First-principles data

Compound & Symmetry & Method & Result \\
\hline
SrCu3Sb2 & C2/m & DFT-r2SCAN & electric field gradient (EFG) Vzz at strontium nuclei -0.53 ×10²¹ V/m²; η of the EFG at Sr 0.83; absolute value of eQV_zz/h at the strontium nucleus 3.94 MHz; highest NQR transition frequency for Sr 0.618 MHz \\
Sr3Ca2Cu & Immm & DFT-r2SCAN & electric field gradient (EFG) Vzz at calcium nuclei 0.65 ×10²¹ V/m²; η of the EFG at Ca 0.52; absolute value of eQV_zz/h at the calcium nucleus 0.638 MHz; highest NQR transition frequency for Ca 0.133 MHz; electric field gradient (EFG) Vzz at copper nuclei -1.09 ×10²¹ V/m²; η of the EFG at Cu 0.96 \\
CdH6KRh & P312 & DFT-r2SCAN & electric field gradient (EFG) Vzz at potassium nuclei -1.71 ×10²¹ V/m²; η of the EFG at K 0.00; absolute value of eQV_zz/h at the potassium nucleus 2.50 MHz; highest NQR transition frequency for K 1.25 MHz; electric field gradient (EFG) Vzz at rhodium nuclei 0.067 ×10²¹ V/m²; η of the EFG at Rh 0.00 \\
Y3Zr3IrTe2 & P-62m & DFT-r2SCAN & electric field gradient (EFG) Vzz at yttrium nuclei -6.67 ×10²¹ V/m²; η of the EFG at Y 0.71; electric field gradient (EFG) Vzz at zirconium nuclei -6.51 ×10²¹ V/m²; η of the EFG at Zr 0.56; absolute value of eQV_zz/h at the zirconium nucleus 27.7 MHz; highest NQR transition frequency for Zr 7.88 MHz \\